Simulation summary

compound  space group  case  theory  remark  result
AlAs  -  beryllium atom occupying an aluminum lattice site (BeAl), 1E20 defects/cc, defect charge -1, free-carrier scattering off  r2SCAN + T-matrix and Boltzmann transport  this method missed its lab check on dopants that give free carriers; the defect's scattering is probably a little low  drop in κ_lat at T = 300 K 24 %; 1/κ_defective − 1/κ_pristine at 300 K 3.1 m K/kW
3C-SiC  -  calcium atom occupying a silicon lattice site (CaSi), charge state -1, 1 unpaired electron, free-carrier scattering neglected, defect concentration 1 × 10²⁰ cm⁻³  r2SCAN + T-matrix and Boltzmann transport  this method missed its lab check on dopants that give free carriers; the defect's scattering is probably a little low; leaves out scattering by the defect's spin or reorientation; may not be converged in the phonon mesh  drop in κ_lat at T = 300 K 56 %; 1/κ_defective − 1/κ_pristine at 300 K 2.5 m K/kW
wurtzite ZnO  P63mc  As on O's site, neutral, 1 unpaired electron, 1e20 defects/cm³, averaged over directions  HSE06 (partly with r2SCAN force constants) + T-matrix and Boltzmann transport  the same calculation in r2SCAN missed its lab check; leaves out scattering by the defect's spin or reorientation  drop in κ_lat at T = 300 K 54 %; 1/κ_defective − 1/κ_pristine at 300 K 22 m K/kW
GaAs  -  zinc interstitial (Zn_{i}), 1E20 defects/cc, defect charge +2, free-carrier scattering off  PBEsol (partly with r2SCAN force constants) + T-matrix and Boltzmann transport  the same calculation in r2SCAN missed its lab check on dopants that give free carriers; the defect's scattering is probably a little low  drop in κ_lat at T = 300 K 41 %; 1/κ_defective − 1/κ_pristine at 300 K 20 m K/kW
rutile GeO2  -  Ge vacancy, direction-averaged, q = -4, n_def = 1e20 cm⁻³, carrier-phonon scattering not included  HSE06 (partly with r2SCAN force constants) + T-matrix and Boltzmann transport  the same calculation in r2SCAN missed its lab check on dopants that give free carriers; the defect's scattering is probably a little low; the change in the bonds probably reaches beyond the atoms calculated; a lower structure may have been missed; this charge state may not be the stable one  drop in κ_lat at T = 300 K 34 %; 1/κ_defective − 1/κ_pristine at 300 K 10 m K/kW
diamond (C)  -  substitutional potassium (KC), charge state +1, 2 unpaired electrons, free-carrier scattering neglected, defect concentration 1 × 10²⁰ cm⁻³  HSE06 (partly with r2SCAN force constants) + T-matrix and Boltzmann transport  the same calculation in r2SCAN missed its lab check on dopants that give free carriers; leaves out scattering by the defect's spin or reorientation; from a small supercell, whose images affect the defect strongly; rough, as it relaxed to another structure than r2SCAN's; that move may be an artifact of one k-point  drop in κ_lat at T = 300 K 77 %; 1/κ_defective − 1/κ_pristine at 300 K 1.3 m K/kW
zinc-blende GeSi  No. 216  beryllium atom occupying a silicon lattice site (BeSi), modeled as ordered, q = -2 defects at 1E20/cm³, no phonon scattering by electrons or holes  PBEsol (partly with r2SCAN force constants) + T-matrix and Boltzmann transport  the same calculation in r2SCAN missed its lab check on dopants that give free carriers; the change in the bonds probably reaches beyond the atoms calculated; the real, disordered material conducts heat much less well  drop in κ_lat at T = 300 K 24 %; 1/κ_defective − 1/κ_pristine at 300 K 2.8 m K/kW
rutile SnO2  P42/mnm  Ti on Sn's site, neutral, 1e20 defects/cm³, averaged over directions  r2SCAN + T-matrix and Boltzmann transport  this method missed its lab check  drop in κ_lat at T = 300 K 10 %; 1/κ_defective − 1/κ_pristine at 300 K 2.4 m K/kW
wurtzite AlN  P63mc  C on Al's site, charge +1, no free-carrier scattering, 1e20 defects/cm³, averaged over directions  HSE06 (partly with r2SCAN force constants) + T-matrix and Boltzmann transport  the same calculation in r2SCAN missed its lab check on dopants that give free carriers; the defect's scattering is probably a little low  drop in κ_lat at T = 300 K 29 %; 1/κ_defective − 1/κ_pristine at 300 K 1.2 m K/kW
c-BN  -  antimony atom occupying a boron lattice site (SbB), with 1 × 10²⁰ cm⁻³ of charge-neutral defects  r2SCAN + T-matrix and Boltzmann transport  this method missed its lab check  drop in κ_lat at T = 300 K 75 %; 1/κ_defective − 1/κ_pristine at 300 K 3.6 m K/kW
monoclinic HfO2  No. 14  nitrogen atom occupying an oxygen lattice site (NO), orientation average for 1×10²⁰ defects per cm³ of charge -1 on 3-coordinated O sites, excluding phonon scattering by free carriers  HSE06 (partly with r2SCAN force constants) + T-matrix and Boltzmann transport  the same calculation in r2SCAN missed its lab check on dopants that give free carriers; the defect's scattering is probably a little low; the host's anharmonic force constants fit less well than usual  drop in κ_lat at T = 300 K 2.9 %; 1/κ_defective − 1/κ_pristine at 300 K 2.3 m K/kW
beta-Ga2O3  C2/m  N on O's site, threefold (two tetrahedral Ga neighbors) O site, neutral, 1 unpaired electron, 1e20 defects/cm³, averaged over directions  PBEsol (partly with r2SCAN force constants) + T-matrix and Boltzmann transport  the same calculation in r2SCAN missed its lab check; leaves out scattering by the defect's spin or reorientation; probably a little high, from the phonon mesh  drop in κ_lat at T = 300 K 2.7 %; 1/κ_defective − 1/κ_pristine at 300 K 1.7 m K/kW
AlSb  F-43m  Si on Al's site, charge +1, no free-carrier scattering, 1e20 defects/cm³  PBEsol (partly with r2SCAN force constants) + T-matrix and Boltzmann transport  the same calculation in r2SCAN missed its lab check on dopants that give free carriers; the defect's scattering is probably a little low  drop in κ_lat at T = 300 K 15 %; 1/κ_defective − 1/κ_pristine at 300 K 4.4 m K/kW
α-Al2O3  R-3c  Au on Al's site, charge -2, Au relaxed off the site, no free-carrier scattering, 1e20 defects/cm³, averaged over directions  PBEsol (partly with r2SCAN force constants) + T-matrix and Boltzmann transport  the same calculation in r2SCAN missed its lab check on dopants that give free carriers; the defect's scattering is probably a little low  drop in κ_lat at T = 300 K 37 %; 1/κ_defective − 1/κ_pristine at 300 K 16 m K/kW
zinc-blende AlP  No. 216  oxygen interstitial (O_{i}), with 1 × 10²⁰ cm⁻³ of charge-neutral defects  r2SCAN + T-matrix and Boltzmann transport  this method missed its lab check; may not be converged in the phonon mesh; rough, as an atom is too loosely held to be harmonic; its structure depends on the supercell's size  drop in κ_lat at T = 300 K 44 %; 1/κ_defective − 1/κ_pristine at 300 K 7.4 m K/kW
cubic BAs  No. 216  copper interstitial (Cu_{i}), 1E20 defects/cc, defect charge +1, free-carrier scattering off  HSE06 (partly with r2SCAN force constants) + T-matrix and Boltzmann transport  the same calculation in r2SCAN missed its lab check on dopants that give free carriers  drop in κ_lat at T = 300 K 90 %; 1/κ_defective − 1/κ_pristine at 300 K 5.6 m K/kW
InN  -  germanium atom occupying an indium lattice site (GeIn), direction-averaged, q = +1, n_def = 1e20 cm⁻³, carrier-phonon scattering not included  r2SCAN + T-matrix and Boltzmann transport  this method missed its lab check on dopants that give free carriers; the defect's scattering is probably a little low  drop in κ_lat at T = 300 K 41 %; 1/κ_defective − 1/κ_pristine at 300 K 6.0 m K/kW
GaP  -  copper atom occupying a gallium lattice site (CuGa), 1E20 defects/cc, defect charge -2, free-carrier scattering off  HSE06 (partly with r2SCAN force constants) + T-matrix and Boltzmann transport  the same calculation in r2SCAN missed its lab check on dopants that give free carriers; the defect's scattering is probably a little low; the change in the bonds probably reaches beyond the atoms calculated  drop in κ_lat at T = 300 K 28 %; 1/κ_defective − 1/κ_pristine at 300 K 3.3 m K/kW
Si  -  substitutional gold (AuSi), 1E20 defects/cc, defect charge -1, free-carrier scattering off  HSE06 (partly with r2SCAN force constants) + T-matrix and Boltzmann transport  the same calculation in r2SCAN missed its lab check on dopants that give free carriers; rough, as its electronic state depends on the k-points; the force constants are rough  drop in κ_lat at T = 300 K 75 %; 1/κ_defective − 1/κ_pristine at 300 K 17 m K/kW
c-BP  -  P vacancy, 1E20 defects/cc, defect charge +1, free-carrier scattering off  r2SCAN + T-matrix and Boltzmann transport  this method missed its lab check on dopants that give free carriers; a lower structure may have been missed; this charge state may not be the stable one  drop in κ_lat at T = 300 K 69 %; 1/κ_defective − 1/κ_pristine at 300 K 4.7 m K/kW
bromellite (BeO)  -  carbon atom occupying a beryllium lattice site (CBe), q = -4, C relaxed off-site to a vacancy–interstitial-like geometry, no electron–phonon scattering, defect density 1e20 cm⁻³, isotropic average  r2SCAN + T-matrix and Boltzmann transport  this method missed its lab check on dopants that give free carriers; the defect's scattering is probably a little low  drop in κ_lat at T = 300 K 74 %; 1/κ_defective − 1/κ_pristine at 300 K 8.0 m K/kW
beta-Si3N4  -  zinc atom occupying a silicon lattice site (ZnSi), direction-averaged, q = -2, n_def = 1e20 cm⁻³, carrier-phonon scattering not included  HSE06 (partly with r2SCAN force constants) + T-matrix and Boltzmann transport  the same calculation in r2SCAN missed its lab check on dopants that give free carriers; the defect's scattering is probably a little low; may not be converged in the phonon mesh; this method makes the pure crystal's conductivity far too high; a defect's relative effect may be much too large  drop in κ_lat at T = 300 K 62 %
InP  -  P vacancy, 1E20 defects/cc, defect charge +1, free-carrier scattering off  r2SCAN + T-matrix and Boltzmann transport  this method missed its lab check on dopants that give free carriers; the defect's scattering is probably a little low; a lower structure may have been missed; this charge state may not be the stable one  drop in κ_lat at T = 300 K 78 %; 1/κ_defective − 1/κ_pristine at 300 K 56 m K/kW
MgO  -  arsenic atom occupying an oxygen lattice site (AsO), neutral charge state, 1 unpaired electron, defect concentration 1 × 10²⁰ cm⁻³  r2SCAN + T-matrix and Boltzmann transport  this method missed its lab check; leaves out scattering by the defect's spin or reorientation  drop in κ_lat at T = 300 K 39 %; 1/κ_defective − 1/κ_pristine at 300 K 12 m K/kW
GaInZnO4  No. 160  niobium atom occupying a gallium lattice site (NbGa), ordered host, defect charge +2, defect density 1E20/cm³, carrier scattering of phonons omitted, direction-averaged  HSE06 (partly with r2SCAN force constants) + T-matrix and Boltzmann transport  the same calculation in r2SCAN missed its lab check on dopants that give free carriers; the defect's scattering is probably a little low; the real, disordered material conducts heat much less well; probably a little high, from the phonon mesh  drop in κ_lat at T = 300 K 11 %; 1/κ_defective − 1/κ_pristine at 300 K 4.7 m K/kW
GaN  -  molybdenum atom occupying a gallium lattice site (MoGa), direction-averaged, q = +3, n_def = 1e20 cm⁻³, carrier-phonon scattering not included  PBEsol (partly with r2SCAN force constants) + T-matrix and Boltzmann transport  the same calculation in r2SCAN missed its lab check on dopants that give free carriers; the defect's scattering is probably a little low; from a small supercell, whose images affect the defect strongly  drop in κ_lat at T = 300 K 48 %; 1/κ_defective − 1/κ_pristine at 300 K 4.1 m K/kW
GaSb  -  silicon atom occupying a gallium lattice site (SiGa), 1E20 defects/cc, defect charge +1, free-carrier scattering off  HSE06 (partly with r2SCAN force constants) + T-matrix and Boltzmann transport  the same calculation in r2SCAN missed its lab check on dopants that give free carriers; the defect's scattering is probably a little low  drop in κ_lat at T = 300 K 15 %; 1/κ_defective − 1/κ_pristine at 300 K 4.3 m K/kW
Ge  -  aluminum interstitial (Al_{i}), 1E20 defects/cc, defect charge +1, free-carrier scattering off  PBEsol (partly with r2SCAN force constants) + T-matrix and Boltzmann transport  the same calculation in r2SCAN missed its lab check on dopants that give free carriers; from a small supercell, whose images affect the defect strongly; the host's gap nearly or wholly closes in this functional  drop in κ_lat at T = 300 K 30 %; 1/κ_defective − 1/κ_pristine at 300 K 8.4 m K/kW